First-principles data

| Formula | Space group | Case | Theory | Magnetic moment on the Pd atom [μ_B] | Ω_rel [Å³] | Shortest Pd-B interatomic distance [Å] |
|---|---|---|---|---|---|---|
| hexagonal niobium boride NbB2 | P6/mmm, #191 | single additional Pd atom, having replaced one B by kick-out, that B pushed off its site | r²SCAN | 0 | 23.6 | 2.01 |